Ru(0001)-(2×2) with 0.25 ML of O in hcp sites, C atom (bonded to O and Ru, and to 3 Ru of the surface; one of 2 alike) of intact adsorbed RuCpEt(CO)2, θ = 0.99 nm⁻²; r2SCAN ΔSCF on r2SCAN+rVV10 geometries (remark: its lab check passed, but had no case like this; at best metastable, as a reacted form is lower); core-level C 1s binding energy (from the Fermi level, calibrated to one measured line) 285.48 eV
α-cristobalite SiO2(101) with 4.9 single silanols per nm², C atom (in C2H5Cl3Ta; bonded to 2 H, C and Ta) of the adsorbed product of the step O-TaCl4* + BEt3 → O-TaEtCl3* + BEt2Cl (earlier: TaCl5 binds at O-H and loses Cl as HCl), coverage 0.61 per nm²; r2SCAN ΔSCF on r2SCAN+rVV10 geometries (remark: its lab check passed, but had no case like this; the product may have lower forms); core-level C 1s binding energy (from the vacuum level of the adsorbate-free surface, calibrated to one measured line) 289.72 eV
Mo(110) with one threefold-site O atom per two top-layer Mo atoms (2×1 periodicity), C atom (bonded to 3 H and N; one of 2 alike) of intact adsorbed 1,3-dimethylimidazol-2-ylidene, θ = 0.89 nm⁻²; r2SCAN ΔSCF on r2SCAN+rVV10 geometries (remark: its lab check passed, but had no case like this); core-level C 1s binding energy (from the Fermi level, calibrated to one measured line) 286.19 eV
pristine α-Al$_{2}$O$_{3}$(0001), C atom (in C2H6FSi; bonded to 3 H and Si; one of 2 alike) of reacted SiMe3F (split into C2H6FSi (on Al and O) and CH3 (on Al)), θ = 0.73 nm⁻²; r2SCAN ΔSCF on r2SCAN+rVV10 geometries (remark: its lab check passed, but had no case like this; other products may be lower); core-level C 1s binding energy (from the vacuum level of the adsorbate-free surface, calibrated to one measured line) 289.53 eV
bare W(110), C atom (in C4F3; bonded to F and C, and to 2 W of the surface) of reacted hexafluorobutadiene (split into 3 × F (on W) and C4F3 (on W)), coverage 0.88 per nm²; PBEsol ΔSCF on r2SCAN+rVV10 geometries (remark: its lab check passed, but had no case like this; other products may be lower); core-level C 1s binding energy (from the Fermi level, calibrated to one measured line) 285.45 eV
monoclinic HfO$_{2}$($\bar{1}$11) hydroxylated to 2.3 bridged and 2.3 terminal OH groups/nm², C atom (in C2H5Zn; bonded to 3 H and C) of the adsorbed product of the step O-H* + ZnEt2 → O-ZnEt* + C2H6, θ = 0.76 nm⁻²; HSE06 ΔSCF on r2SCAN+rVV10 geometries (remark: its lab check passed, but had no case like this; the product may have lower forms); core-level C 1s binding energy (from the vacuum level of the adsorbate-free surface, calibrated to one measured line) 289.46 eV
gaseous thiophene, C atom (bonded to H and 2 C; one of 2 alike), molecule in isolation; RPBE ΔSCF on r2SCAN+rVV10 geometries; core-level C 1s binding energy (from the vacuum level, calibrated to one measured line) 290.35 eV; core-level C 1s binding-energy shift (relative to C bonded to 4 H in gaseous CH4) -0.49 eV
bare CoSi$_{2}$(111) slab whose topmost trilayer is Si–Co–Si, C atom (in C2H5Al; bonded to 2 H, C and Al) of reacted AlEt3 (split into C2H5Al (on Co and Si) and 2 × C2H5 (on Si)), θ = 0.91 nm⁻²; r2SCAN ΔSCF on r2SCAN+rVV10 geometries (remark: its lab check passed, but had no case like this; other products may be lower); core-level C 1s binding energy (from the Fermi level, calibrated to one measured line) 283.13 eV
chlorine-passivated Si(100)-2×1 surface with a single Cl on every dimer atom, C atom (in C4H8O; bonded to 2 H and 2 C; one of 2 alike) of reacted butanal (inserted into a surface Si-Si bond), θ = 0.85 nm⁻²; r2SCAN ΔSCF on r2SCAN+rVV10 geometries (remark: other products may be lower); core-level C 1s binding energy (from the vacuum level of the adsorbate-free surface, calibrated to one measured line) 289.74 eV
clean Ir(111) surface, C atom (in C2H6B; bonded to 3 H and B) of reacted BMe3 (split into C2H6B (on Ir) and CH3 (on Ir)), θ = 0.98 nm⁻²; PBEsol ΔSCF on r2SCAN+rVV10 geometries (remark: its lab check passed, but had no case like this; other products may be lower); core-level C 1s binding energy (from the Fermi level, calibrated to one measured line) 282.96 eV
gaseous pyrrole, C atom (bonded to H and 2 C; one of 2 alike), molecule in isolation; PBEsol ΔSCF on r2SCAN+rVV10 geometries; core-level C 1s binding energy (from the vacuum level, calibrated to one measured line) 289.98 eV; core-level C 1s binding-energy shift (relative to C bonded to 4 H in gaseous CH4) -0.86 eV
bare RuAl(110), C atom (bonded to 2 O and C, and to Ru of the surface) of intact adsorbed EtCOOH, coverage 1.00 per nm²; PBEsol ΔSCF on r2SCAN+rVV10 geometries (remark: its lab check passed, but had no case like this); core-level C 1s binding energy (from the Fermi level, calibrated to one measured line) 286.78 eV